monoclinic HfO2 in P21/c, Y on Hf's site next to a vacancy of O, on the O site with 3 Hf neighbours at a mean 2.08 Å, net spin 1 μB at charge 0 and 0 μB at charge -1 / r2SCAN (remark: the host also self-traps holes; such values missed their lab check) / spectral width of the emission at T = 0 K (h⁺ capture, initial q = -1): 0.47 eV
4H-SiC in P63mc, Mg on Si's site next to a vacancy of Si, on the quasi-cubic site of Si and the quasi-cubic site of Si, net spin 0 μB at charge 0 and 1 μB at charge -1, in a metastable form at charge 0 / r2SCAN (remark: the same atoms are lower as another defect; may be a broken-symmetry spin state; such values missed their lab check) / full width at half maximum of the emission band at 0 K for electron capture at charge 0: 0.36 eV
wurtzite aluminum nitride in P63mc, nitrogen self-interstitial, net spin moment: 1 μB for charge 0, 0 μB for charge -1 / DD-r2SCAN (remark: such values missed their lab check) / spectral width of the emission at T = 0 K (h⁺ capture, initial q = -1): 0.53 eV